Computed values

Crystal  Case  Method  Remark  Onset of the O K-edge absorption (where the cross-section reaches 0.25 Mb) [eV]  Centroid of the O K-edge absorption (over 528 to 548 eV) [eV]  Peak energy of the O K-edge absorption (1st of 2 peaks) [eV]  Peak energy of the O K-edge absorption (2nd of 2 peaks) [eV]
InGaZnO4 in the amorphous state  O atom (neighbours Ga at 1.93 Å (which has 5 O), In at 2.05 Å (5 O), In at 2.10 Å (6 O), Zn at 2.34 Å (5 O)), defect-free quenched configuration #1, spectral broadening 1 eV, measured ZnO peak used as the energy calibration standard  r²SCAN with half a core hole  such values missed their lab check; a learned potential made the glass  531.99  539.12  533.8  540.4